Computed values

| Compound | Space group | Case | expt. | Functional | WF [eV] |
|---|---|---|---|---|---|
| SrCu2Ga(0001) | No. 166 | Sr termination above Cu | - | r²SCAN | 3.05 |
| TiCrC2(0001) | No. 194 | half a layer of Ti termination above C | - | r²SCAN | 3.30 |
| SmAgAs2(112) | No. 129 | As termination above Sm | - | r²SCAN | 4.35 |
| Pd3Sn4(100) | No. 12 | half a layer of Sn termination above Sn and Pd | - | r²SCAN | 4.52 |
| MgCo6P4(20-21) | No. 187 | CoP termination above Co | - | r²SCAN | 4.59 |
| NaCl-type protactinium nitride(110) | - | half a layer of PaN termination above PaN | - | r²SCAN | 2.63 |
| hexagonal dimanganese phosphide(10-10) | - | Mn termination above P, Mn and Mn | - | r²SCAN | 3.96 |
| Hf3Zr3In2(100) | No. 47 | HfZr3 termination above Hf2In2 | - | r²SCAN | 3.97 |
| Ba6Si2O(001) | No. 14 | half a layer of O termination above 2 Ba | - | r²SCAN | 2.14 |
| MnP-type NiSi | Pnma | (011) surface, ending in Si over Ni | NiSi (Pnma): work function = 4.82 eV | r²SCAN | 4.79 |
| Nb3As(100) | No. 86 | Nb termination above As | - | r²SCAN | 3.83 |
| Sc2VIr5B2(110) | No. 127 | ScIr2 termination above B | - | r²SCAN | 4.51 |